{"formula": "La2TiRh4Si3", "sg": "C222", "case": "Zn substituting for Si (4-fold site), 1 in 9", "xc": "rev-vdW-DF2", "remark": "doubtful: it includes the strain energy of another functional's geometry", "substitutional energy [eV]": 1.14}
{"formula": "HfSeH2", "sg": "R3m", "case": "neutral missing H atom (V_H) (site 2 of 2), 32-atom cell, μ_i = μ_i(pure element)", "xc": "r2SCAN+D3(BJ)", "remark": "doubtful: it includes the strain energy of another functional's geometry", "formation energy E_f [eV]": 0.52}
{"formula": "Pb3Se2Te", "sg": "P2/m", "case": "neutral missing Se atom (V_Se) (site 3 of 3), 24 atoms/cell", "xc": "LDA", "calculated largest E_g near the Fermi energy [eV]": 0.313, "calculated occupied-unoccupied gap [eV]": 0.000}
{"formula": "Hf3Te", "sg": "P1", "xc": "HSE", "electronic DOS in a window of about ±0.4 eV centered on the Fermi energy [states/eV per atom]": 0.482}
{"formula": "RbClF", "sg": "I4/mmm", "xc": "vdW-DF-cx", "formation energy [eV per atom]": -2.15}
{"formula": "Fe", "sg": "Fm-3m", "xc": "vdW-DF-C09", "electronic DOS in a window of about ±0.2 eV centered on the Fermi energy [states/eV per atom]": 1.636, "Fermi-surface average of v_F [10⁵ m/s]": 3.709, "spin polarization near the Fermi level [%]": -5.08}
{"formula": "Mg8Au3Sn2", "sg": "Cmmm", "case": "(010) surface, d_slab = 13.7 Å", "xc": "GGA-PBEsol", "work function [eV]": 4.40}
{"formula": "SnGeSe4", "sg": "P1", "case": "Te atom occupying a Se lattice site (Te_Se) (site 3 of 4), 1 of 24 replaced", "xc": "r²SCAN", "lattice parameter a [Å]": 6.593, "unit cell dimension b [Å]": 6.572, "length of lattice vector c [Å]": 8.648, "average of the 2 shortest interatomic distances from the doping site [Å]": 2.654, "change in average atomic volume [%]": 1.350}
{"formula": "delafossite PdCoO2", "case": "B atom occupying a Co lattice site (B_Co), 1 of 7 replaced", "xc": "r²SCAN", "electronic DOS in a window of about ±0.4 eV centered on the Fermi energy [states/eV per atom]": 0.200}
{"formula": "LaNi3Zn2", "sg": "Cmcm", "case": "(110) surface, d_slab = 18.4 Å", "xc": "MACE-MPA-0 (machine-learned potential)", "surface energy [J/m^2]": 1.12}
{"formula": "Mo4CoGaSe7S", "sg": "R3m", "xc": "PBEsol+DMFT", "largest paramagnetic-state d-shell local moment at long times [μ_B]": 1.596, "maximum equal-time d-shell moment [μ_B]": 1.864}
{"formula": "Mo2MnCr2Fe", "sg": "C2/m", "xc": "PET-OMat-S (machine-learned potential)", "energy of mixing ΔE_mix (reference states: Mo2Cr3Fe and Mo2Mn3Fe, both in space group R-3m) [meV per atom]": -12.69}